According to r2SCAN, near-interfacial V_O in an amorphous SiO2/InGaZnO4 bilayer, both layers amorphous (a-InGaZnO4 side of interface 1, d = 2.2 Å) (remark: one site in one model; one charge is only metastable; the glass itself may hold the carrier; a lower structure may be missing; the same calculation in HSE06 missed its lab check) has a transition level above valence band of amorphous InGaZnO4 (+2/+1) of 2.14 eV and a transition level above valence band of amorphous InGaZnO4 (+2/0) of 1.57 eV.
According to HSE06, H interstitial near the amorphous Al2O3/amorphous InGaZnO4 interface (host a-InGaZnO4, depth from interface 1: 4.7 Å, bonded neighbors: 1 O at q = +1, 1 In and 1 Zn at q = -1) (remark: one site in one model; one charge is only metastable; the glass itself may hold the carrier; includes a wider rearrangement of the stack; not converged with the cell's size; its depth differs with its charge; this method missed its lab check) has a transition level above valence band of amorphous InGaZnO4 (+1/-1) of 3.48 eV, a transition level below conduction band of amorphous InGaZnO4 (+1/-1) of -0.86 eV, a transition level above valence band of amorphous Al2O3 (+1/-1) of 3.05 eV and a transition level below conduction band of amorphous Al2O3 (+1/-1) of 2.39 eV.